First-principles data

## CuMoO4 (P21/c)
r2SCAN results
electron effective mass along b: 3.5 m_0
electron effective mass at 5° from the normal to the bc plane: 31 m_0

## Al2RhTa (P4/mmm)
r2SCAN results
average interband ε₂ between 800 and 2500 nm: 32